Computed values

Calculations on Ba2YbTaO6 in Fm-3m with r2SCAN0 yield an E_f of -3.53 eV per atom.